Simulation summary

Formula; Symmetry; Theory; Average nearest-neighbor distance at the 4-coordinate Se site [angstrom]
Ag4AlGa3Se8; C2; hybrid DFT (HSE06); 2.542
Zn₂CdMg₃Se₆; Cm, No. 8; hybrid DFT (HSE06); 2.555